Calculated properties

Compound, Case, Theory, "Q_Bader(Sc), mean [e]", "Q_Bader(Zr), mean [e]", "Q_Bader(Mo), mean [e]", "Q_Bader(O), mean [e]"
antipolar orthorhombic (Pbca) ZrO2 co-doped with 12.5 cat.% Sc and 6.25 cat.% Mo, "relaxed lattice parameters and positions (zero stress), one Zr26Sc4Mo2O64 SQS, no configurational averaging", r2SCAN+rVV10, 2.14, 2.69, 2.84, -1.31